Computed values

According to DFT (r2SCAN), Be4ZrTi in Immm has a formation energy of -0.16 eV/atom.